First-principles data

| Compound | Theory | Remark | Result |
|---|---|---|---|
| interface between largely disordered OsZr and amorphous ZrO₂, interfacial oxygen 7 nm⁻² | r2SCAN with HSE06 band edges | a learned potential made the glass; doubtful | hole barrier 4.139 eV |
| junction between Ge and Hg₀.₁₈₇₅Zn₀.₅₆₂₅Mg₀.₂₅S (substrate: Ge(110)) | HSE06 + SOC | - | hole barrier from the first layer into the second 2.069 eV; calculated first layer's gap 0.716 eV; calculated second layer's gap 2.507 eV |
| Pm3̄m BaZrO₃(110)/F4̄3m GaAs(110) stack | r2SCAN+rVV10 | - | work of separation 1.23 J/m²; shortest distance across 1.91 Å; interface dipole -0.97 eV |
| Mo(110)/KBr(110) stack | r2SCAN+rVV10 | - | spacing 2.42 Å |
| P4/mmm TiAlN₂(001) [rock salt (100)]/Pca2₁ ZrO₂(110) stack | r2SCAN+rVV10 | this method failed a lab check: work of separation | work of separation 2.02 J/m² |
| Pmn2₁ Cu₂MgSiS₄(110)/Pm3̄m KHgF₃(100) heterojunction | r2SCAN+rVV10 with HSE06 band edges | - | valence offset (film less substrate) 1.18 eV; conduction offset (film less substrate) 2.12 eV |
| PdAs₂ on ZnO(101̄0) | r2SCAN with HSE06 band edges | this method failed its lab check | electron barrier -0.04 eV; hole barrier 2.54 eV |
| Ti(0001) on ZnF2(100) (rutile structure) | r2SCAN+rVV10 | the interface didn't stay intact | spacing 1.20 Å |
| interface between largely disordered Pd₃Ba and amorphous HfO₂ | DFT (r2SCAN) | a learned potential made the glass; this method failed its lab check | effective work function 4.084 eV |
| C2/c Bi₂Se₃O₁₀(111̄)/P3₁21 Te(101̄0) stack | r2SCAN+rVV10 | - | work of separation 0.22 J/m²; shortest distance across 2.94 Å; interface dipole 0.24 eV |
| F4̄3m CdS(111)A/R3m InSe(0001) stack | r2SCAN+rVV10 | - | work of separation 0.37 J/m²; shortest distance across 3.06 Å; interface dipole 0.39 eV |
| Im3̄m Fe(100)/Pa3̄ PdAs₂(100) stack | r2SCAN+rVV10 | - | work of separation 2.61 J/m²; shortest distance across 2.37 Å; contact potential -1.25 eV |